Simulation summary

## AlVO4 (aluminium orthovanadate) (I41/amd, No. 141)
HSE06 hybrid DFT results
computed E_g (direct): 4.623 eV
optical transition energy (median): 8.565 eV

## SrCrF6 (R-3m, No. 166)
DFT-LDA results
average DOS within approximately ±0.2 eV of the Fermi level: 0.881 states/eV per atom
spin polarization P close to the Fermi level: 100 %
highest spin moment of any atom: 1.862 μB
Voigt–Reuss–Hill shear modulus: 38.90 GPa
Young's modulus (Voigt–Reuss–Hill average): 102.9 GPa
c11: 158.0 GPa

## SnMg2F6 (P-62m, No. 189), +1% uniaxial deformation along [0001]
PET-OMat-S (machine-learned potential) results
V/N: 14.3 Å³ per atom

## Hf2CS MAX phase
r2SCAN meta-GGA results
formation energy: -1.55 eV atom⁻¹